Computed values

Task: estimate the PBEsol result for 3-atom Bi cluster on H-covered Si(100)-(2×1), each dimer atom bearing one H (lowest form found, unreacted with the surface) (remark: the same calculation in r2SCAN+rVV10 missed its lab check; rests on an intact structure that is metastable against reacting with the surface).
Answer: energy per atom to break the cluster up completely into isolated adatoms on the surface 1.55 eV, E_(N−1) + E1 − EN (adsorbed clusters and isolated adatom) 2.20 eV and cluster binding energy per atom with respect to atoms in vacuum (> 0 if bound) 1.98 eV

Q: What does rev-vdW-DF2 give for a 2-atom copper cluster supported on fluorinated α-Al2O3(0001) at a bridging fluorine coverage of 15.3 nm⁻² (lowest form found, unreacted with the surface) (remark: the same calculation in r2SCAN+rVV10 missed its lab check)?
A: The energy per atom to break the cluster up completely into isolated adatoms on the surface is 1.12 eV, the E_(N−1) + E1 − EN (adsorbed clusters and isolated adatom) is 2.23 eV, the formation energy per atom with respect to bulk metal is 2.38 eV and the cluster binding energy per atom with respect to atoms in vacuum (> 0 if bound) is 1.22 eV.

Task: estimate the RPBE result for a 3-atom Sb cluster on the bare TiN(100) surface (lowest form found, unreacted with the surface) (remark: the same calculation in r2SCAN+rVV10 missed its lab check; a cluster changed between flat and heaped in this method).
Answer: energy per atom to break the cluster up completely into isolated adatoms on the surface 0.36 eV, E_(N−1) + E1 − EN (adsorbed clusters and isolated adatom) 0.95 eV and cluster binding energy per atom with respect to atoms in vacuum (> 0 if bound) 2.21 eV

Q: What does r2SCAN+rVV10 give for Ru6 adsorbed on NH2-terminated α-cristobalite SiO2(101) with 4.9 groups per nm² (lowest form found, unreacted with the surface) (remark: this method missed its lab check; may include a change of the surface itself; an atom lies within the surface; includes the cost of raising sunken adatoms to the surface; the surface is metastable, as it has a lower form)?
A: The energy per atom to break the cluster up completely into isolated adatoms on the surface is 1.92 eV and the E_(N−1) + E1 − EN (adsorbed clusters and isolated adatom) is 3.11 eV.